Calculated properties

According to r2SCAN, Ni$_6$Ru$_2$Si$_3$Ge (space group Pm, monoclinic) has a mean separation ⟨d⟩ between germanium and its 9 closest neighbors of 2.435 angstrom and a mean separation ⟨d⟩ between silicon and its 9 closest neighbors of 2.380 angstrom.